B2 AlIr (+0.75% biaxial strain in the (111) plane) was studied in PET-OMat-S (machine-learned potential), where its energy relative to the unstrained cell equals 2.068 meV/atom and its mean in-plane stress, positive in tension equals 3.189 GPa.

AlScYLaO6 (R3, no. 146) (-0.5% uniaxial strain along [11-20]) was studied in LDA, where its energy relative to the unstrained cell equals 0.224 meV/atom and its uniaxial stress, positive in tension equals -1.201 GPa.

Within MACE-MPA-0+D3(BJ) (machine-learned potential), β-Ge3N4 (+3% biaxial strain in the (11-20) plane) is found to have an energy relative to the unstrained cell of 19.21 meV/atom and a mean in-plane stress, positive in tension of 8.170 GPa.

Within SevenNet-l3i5 (machine-learned potential), WCo2Zn (P4/mmm) (-2.4% biaxial strain in the (001) plane, other dimensions held) (remark: doubtful: it relaxed to a cell whose proportions differ from the given one's by over 8%) is found to have an energy relative to the unstrained cell of 34.09 meV/atom and a mean in-plane stress, positive in tension of -19.49 GPa.

PdZrSi (Pnma, no. 62) (+4.5% biaxial strain in the (001) plane) was studied in r²SCAN, where its energy relative to the unstrained cell equals 58.32 meV/atom and its mean in-plane stress, positive in tension equals 11.67 GPa.

Al3Mo2 (I4/mmm, no. 139) (-2.4% biaxial strain in the (001) plane) was studied in OFR2 (remark: doubtful), where its energy relative to the unstrained cell equals 12.87 meV/atom.

Within PET-OMAD-S (machine-learned potential), IrV5 (Cmmm, no. 65) (+1.5% biaxial strain in the (100) plane) is found to have an energy relative to the unstrained cell of 5.165 meV/atom and a mean in-plane stress, positive in tension of 4.030 GPa.

Within HSE, Hf2CN4 (P-3m1, no. 164) (+3% biaxial strain in the (0001) plane) (remark: doubtful) is found to have an energy relative to the unstrained cell of 20.89 meV/atom.